When CSnTaV [No. 25] is calculated with DFT-PBE, the minimum optical phonon frequency ω_min at the Γ point (imaginary modes negative) is -29.18 cm-1.